- diamond (Fd-3m) with Al on 3.12% of the C sites (5.5×10²¹ cm⁻³), periodic array of neutral dopants, at the undoped r2SCAN lattice, no spin-orbit coupling: LAK on r2SCAN geometries (remark: not checked against measurements; its carriers are neither clearly free nor bound) shift of the conduction band edge on doping (aligned at the host's cores) 0.191 eV, spectral weight kept by the conduction band edge 88 %, share of the conduction band edge on Al 5.0 %